Simulation summary

clean Si(001)-(2×1) surface, band of the wag of SiH2 bonded to two Si (one mode per cell) at the reacting site after the step SiH2(g) → SiH2* (at the two atoms of one dimer (bare Si and bare Si)), in-plane cell area of 2.4 nm² by r²SCAN+rVV10 (remark: not checked against measurements; this method's intensities are noisy on Si and Ge, and weak ones by twofold or more; the product may have lower forms) => infrared intensity per cell for polarization perpendicular to the surface 0.0 km/mol
α-cristobalite SiO2(101) with 4.9 single silanols per nm², band of the Si-O stretch of OH bonded to Si (mixed with the motion of the slab's own bonds; one mode per cell) at the reacting site after the step O-H* + InMe3 → O-InMe2* + CH4, 1.6 nm² cell by r²SCAN+rVV10 (remark: not checked against measurements; the product may have lower forms) => infrared intensity per cell for polarization perpendicular to the surface 54 km/mol
β-Si3N4(0001) with NH2 and NH coverages of 6.0 and 6.0 nm⁻², band of the N-H stretch of hydrogen-bonded NH bonded to two Si (one mode per cell) at the reacting site after the step N-HfCl3* + NH3 → N-HfCl2(NH2)* + HCl (earlier: HfCl4 binds at N-H and loses Cl as HCl), in-plane cell area of 1.5 nm² by rev-vdW-DF2 (remark: not checked against measurements; the product may have lower forms) => infrared intensity per cell for polarization perpendicular to the surface 42 km/mol